* polar orthorhombic (Pca21) ZrO2 with Zn on 3.12% of the cation sites and compensating vacancies on 1.56% of the O sites, (001) film at 0% biaxial strain, one quasi-random Zr31ZnO63 cell, uniform polarization reversal with the polar and spacer layers swapping roles: r2SCAN+rVV10 (remark: this method missed its lab check; real films switch at far lower fields) intrinsic coercive field from the maximum slope of the switching path, forward 8.4 MV/cm, backward-switching intrinsic E$_c$, from the steepest gradient of the energy–polarization path 6.4 MV/cm